Calculated properties

[DFT-LDA] Mg2CuCd (space group Fm-3m): theoretical band gap = 0.00 eV
[HSE06 hybrid DFT] GeBiSbTe4 (space group R3m), -2% biaxial strain in the (0001) plane: theoretical band gap = 0.35 eV [expt.: unstrained GeBiSbTe4 (trigonal, R-3m): band gap = 0.2 eV]
[SevenNet-l3i5 (machine-learned potential)] Bi2FeAlO6 (space group R-3): volume = 11.9 Å³ per atom
[DFT-LDA] Zn5S3Se2 (space group R3m): lattice constant a = 3.826 Å, lattice constant c = 47.01 Å, density = 4.857 g/cm³, mean distance to the nearest neighbour = 2.328 Å, shortest distance from Se to its first shell of neighbours = 2.379 Å, longest distance from Se to its first shell of neighbours = 2.415 Å
[DFT (PBEsol)] Ni2PBr (space group P-4m2) (remark: without LO-TO splitting): highest zone-center phonon frequency = 469 cm⁻¹
[DFT (PBEsol)] Cu3Au-type MnNi3: density of states within about 0.2 eV of the Fermi level = 1.122 states/eV per atom, spin polarisation near the Fermi level = 10.21 %, largest spin moment on one atom = 3.059 μB [expt.: ordered moment = 3.18 μB (for Mn, ordered alloy, average Mn moment)]
[RPBE] LiAl2 (space group Fm-3m): density of states within about 0.2 eV of the Fermi level = 0.389 states/eV per atom, mean Fermi velocity = 10.82 10⁵ m/s
[PBE+D3(BJ)] Nb3VSe8 (space group P3m1), +1.12% shear strain between [0001] and [1-100]: net magnetic moment = 0.09 μB per atom
[DFT (PBE)] AlN, 2D form, under an in-plane biaxial strain of -1.6%: ionization potential = 5.33 eV
[PET-OMat-S (machine-learned potential)] CoNiSnSi (space group P4mm): formation energy = -0.11 eV per atom
[DFT (PBEsol)] Sc4Ru2InAl (space group Pmmm) (remark: doubtful: it includes the strain energy of another functional's geometry): formation energy = -0.57 eV per atom
[SCAN] Cd2SSe (space group Pmc21), Pmc21 order with 25% unlike pairs (remark: doubtful: it includes the strain energy of another functional's geometry): energy relative to the Pm order = 2.249 meV/atom